Compound & Functional & Remark & Reaction energy at infinite separation of the adsorbed species [eV] \\
\hline
surface reaction AlBrCl$_{3}$* → AlBrCl$_{2}$* + Cl* on the Al-terminated γ-TiAl(110) surface & RPBE//rev-vdW-DF2 & this method puts whole depositions too far uphill & -0.37 \\
reaction Ti(N(CH3)2)2(NH3)Cl2* → Ti(N(CH3)2)2(HCl)(NH2)Cl* on N/Ti-terminated TiN(100) & r²SCAN+rVV10//rev-vdW-DF2 & this method puts whole depositions too far uphill & 1.51 \\